DFT results

[DFT-PBE] IrRh2Sn (100) (I4/mmm), film thickness 4.0 Å: DOS near EF (about ±0.2 eV) = 1.170 states/eV per atom
[DFT (LDA)] Ti3CN2 (P21/m), B substituting for N (site 1 of 2), 25% B: DOS near EF (about ±0.4 eV) = 0.296 states/eV per atom
[DFT-PBEsol] B2NP (11-20) (R3m), film thickness 5.8 Å: calculated Eg = 1.09 eV
[DFT-PBE] B27 TiSi, zirconium-on-titanium substitution, on 1 of 16 sublattice sites: substitutional energy = -0.08 eV
[DFT-PBE] TlBiTe2, (11-20) film, about 11 Å thick, with Sb for the outermost Bi: electron affinity = 4.24 eV
[r²SCAN+rVV10] TiSn2S4Se2 (Cm) (remark: doubtful: it includes the strain energy of another functional's geometry): E_f = -0.80 eV/atom
[DFT-r2SCAN] BiPO4 (Cmcm): unit-cell parameter a = 6.993 Å, unit-cell parameter b = 6.385 Å, lattice parameter c = 7.184 Å, ρ = 6.293 g/cm3, average nearest-neighbor distance ⟨dNN⟩ = 1.681 Å, shortest interatomic distance = 1.531 Å; vs measured: BiPO4 (P21/m): density 6.323 g/cm³
[DFT-r2SCAN] SnGe5C6 (Cm): ρ = 6.078 g/cm3, average nearest-neighbor distance ⟨dNN⟩ = 1.986 Å, unit-cell parameter a = 17.10 Å, unit-cell parameter b = 3.289 Å, lattice parameter c = 5.706 Å, conventional unit cell angle β = 109.4 degrees